Calculated properties

- rubidium zinc indium arsenide RbZnInAs$_2$ (C2/m, No. 12), (100) surface, 6.7 Å film: r2SCAN+D4+SOC (remark: doubtful: it includes the strain energy of another functional's geometry) surface energy γ 0.43 J/m²